Relaxed structures from a DFT study of the reaction Al(CH3)3* → Al(CH3)2* + CH3* on Al/Ni-terminated NiAl(110) precovered with 3.2 PF3 per nm²

They can include metastable forms and reference structures, such as a clean host or a free molecule. Learned potentials proposed many of the starting structures, and made any amorphous part.

A slab (Al32F9Ni32P3), relaxed in rev-vdW-DF2 with the first 32 atoms held:
76
Lattice="9.9787 0 0 -3.3262 9.408 0 0 0 25" pbc="T T F"
Ni 0 0 6
Al 2.495 0 6
Ni 4.989 0 6
Al 7.484 0 6
Al -0.832 2.352 6
Ni 1.663 2.352 6
Al 4.158 2.352 6
Ni 6.652 2.352 6
Ni -1.663 4.704 6
Al 0.832 4.704 6
Ni 3.326 4.704 6
Al 5.821 4.704 6
Al -2.495 7.056 6
Ni 0 7.056 6
Al 2.495 7.056 6
Ni 4.989 7.056 6
Al 0.832 1.176 8.037
Ni 3.326 1.176 8.037
Al 5.821 1.176 8.037
Ni 8.316 1.176 8.037
Ni 0 3.528 8.037
Al 2.495 3.528 8.037
Ni 4.989 3.528 8.037
Al 7.484 3.528 8.037
Al -0.832 5.88 8.037
Ni 1.663 5.88 8.037
Al 4.158 5.88 8.037
Ni 6.653 5.88 8.037
Ni -1.663 8.232 8.037
Al 0.832 8.232 8.037
Ni 3.326 8.232 8.037
Al 5.821 8.232 8.037
Ni 1.659 2.359 10.007
Ni -1.658 4.699 10.016
Al -2.491 7.061 10.036
Ni 4.983 7.059 10.016
Al -0.837 9.401 10.033
Ni 1.671 9.406 10.007
Al 7.502 0.019 10.081
Ni 9.962 0.011 10.073
Al 9.13 2.33 10.077
Al 4.173 2.374 10.071
Ni 6.653 2.352 10.109
Al 0.844 4.727 10.081
Ni 3.326 4.704 10.109
Al 5.808 4.685 10.079
Ni 0.016 7.044 10.073
Al 2.48 7.032 10.078
Ni 3.317 1.163 11.945
Ni -0.008 3.523 11.945
Ni 3.325 8.222 11.945
Ni 6.67 5.904 11.958
Ni -1.665 8.229 11.962
Al 5.804 1.119 12.094
Al 0.882 1.175 12.115
Al 2.447 3.492 12.094
Al 7.503 3.578 12.106
Al -0.867 5.879 12.135
Al 4.198 5.915 12.106
Al 5.832 8.198 12.135
Al 0.814 8.279 12.115
Ni 8.33 1.178 12.245
Ni 4.98 3.514 12.233
Ni 1.661 5.894 12.245
P 8.5 1.202 14.323
P 4.861 3.346 14.304
P 1.626 6.061 14.323
F -0.073 0.909 15.007
F 5.37 2.022 15.024
F 3.444 3.384 15.024
F 0.883 7.289 15.008
F 8.184 2.532 15.127
F 2.986 6.206 15.127
F 7.649 0.21 15.212
F 5.593 4.38 15.246
F 0.975 4.929 15.212
